With DFT-r2SCAN, we obtain for Ta3Co3C (Fd-3m) (remark: has imaginary modes; without LO-TO splitting) a highest Γ-point phonon frequency of 720 cm^-1.
With DFT-r2SCAN, we obtain for Au-197 Mossbauer data on MnAu2Zn8 (Immm) a quadrupole splitting ΔEQ of Au of 1.41 mm/s, a principal EFG component Vzz at the Au site of 13.3 ×10²¹ V/m² and a ηQ(Au) of 0.06.
With DFT-r2SCAN, we obtain for Na4Pu3TiS8 (C2/m) a V/N of 22.6 A^3/atom.
Calculations on Ba3Pd3Pt (C2/m) with DFT-r2SCAN yield a principal EFG component Vzz at the Pt site of -20.5 ×10²¹ V/m² and a ηQ(Pt) of 0.74.
Calculations on a Nb self-interstitial (Nb_{i}) in tin niobate (C2/c) with r2SCAN with HSE06 band edges yield a zero-phonon transition energy for hole capture by the q = +3 defect of 1.52 eV, a relaxation energy for hole capture in charge state +3 of 0.86 eV, an average phonon energy ⟨ħω⟩ for hole trapping at a defect of charge +3 of 60 meV, a lower bound on the HR factor for hole capture at charge +3 of 14.3, a ΔEb (classical, nonradiative hole capture, q = +3) of 0.13 eV and a free-to-bound emission peak (radiative hole capture, initial q = +3) of 0.66 eV.
Calculations on Ra2ZnIrO6 (Fm-3m) with r2SCAN+SOC yield a μ_orb of Ir (spins ∥ c) of -0.009 μ_B, a μ_orb of O (spins ∥ c) of 0.013 μ_B, an orbital moment μL of Ir for spins parallel to the a axis of -0.004 μ_B and an orbital moment μL of O for spins parallel to the a axis of 0.012 μ_B.
Calculations on YPt2CuAl (I-4m2) with DFT-r2SCAN yield a principal EFG component Vzz at the Pt site of -28.0 ×10²¹ V/m² and a ηQ(Pt) of 0.06.
With r2SCAN with HSE06 band edges, we obtain for a N self-interstitial (N_{i}) in YSc2N3 (P-3m1) (at the chemical potential limit most favorable to the defect) (remark: further charges may be stable) a formation energy at the VBM for charge state +3 of 3.15 eV.